Calculated properties

With PBEsol, we obtain for LaMoN3 [P21/m] ((001) biaxial strain, ε = +2%) a conduction-band effective mass of 1.09 m_e.
With WC, we obtain for AlAs3Ga3P [P3m1] a computed energy band gap of 0.8 eV.
Calculations on Sr6SnO8 [Fm-3m] with PBEsol+D3(BJ) yield an enthalpy of formation of -2.7 eV per atom.
Calculations on Al2In [P-3m1] ((0001) biaxial strain, ε = -3%) with PBEsol yield a frequency of the lowest Γ-point optical mode (negative values denote imaginary frequencies) of 35.72 cm⁻¹.
Calculations on antimony(V) fluoride [I4/m] with optB88-vdW yield a conduction-band effective mass of 0.82 m_e.
With PBEsol, we obtain for AgNa2S6Tl3 [C2/m] ((001) biaxial strain, ε = +0.75%) an elastic strain energy of 0.715 meV/atom and a direction-averaged in-plane stress σip (positive for tension) of 0.711 GPa.
With rev-vdW-DF2, we obtain for ScSiTe3 [R-3] a conduction-band effective mass of 0.72 m_e.
Calculations on Ba2Au3 [R-3m] with OFR2 yield a density of states within about 0.2 eV of the Fermi energy of 0.527 states/eV per atom.
Calculations on CaFeRaS6Sr [F-43m] with r2SCAN yield a density of states within about 0.2 eV of the Fermi energy of 0.474 states/eV per atom, a DOS spin polarization near EF of -27.51 % and a largest local magnetic moment (spin contribution) of 2.634 Bohr magnetons.
Calculations on Fr8SnTe8Zr [Amm2] with PBEsol yield a hole eff. mass (directional harmonic avg.) of 1.220 m_e.
With PET-OMAD-S (machine-learned potential), we obtain for NaHg [R-3m] an enthalpy of formation of -0.2 eV per atom. Experiment gives NaHg (phase not stated) a formation enthalpy of -11.3 kcal/mol (298 K).
With BEEF-vdW, we obtain for Cu6InPt [P-6m2] (under 7.5 GPa pressure) a cell volume per atom of 13 Å^3/atom.
With r2SCAN, we obtain for Ca3GeO5 [I4/mcm] a conduction-band effective mass of 0.44 m_e.
Calculations on Hg3Te5Zn2 [I-4m2] with PBEsol yield a volumetric mass density of 7.150 g/cm^3, a mean distance to the closest neighbouring atom of 2.715 Å, a cell parameter a of 4.481 Å, a c-axis length of 31.70 Å and a mean distance d_avg of the 4 nearest atoms from the Zn site of 2.656 Å.
With rVV10, we obtain for C8H6N2O2Te4 [P-1] ((010) biaxial strain, ε = -1%) a density of states within about 0.4 eV of the Fermi energy of 0.101 states/eV per atom, an elastic strain energy of 0.387 meV/atom and a direction-averaged in-plane stress σip (positive for tension) of -0.420 GPa.
With r2SCAN, we obtain for CoCu7 [Fm-3m] (remark: not the ground state; doubtful) a cell volume per atom of 12 Å^3/atom.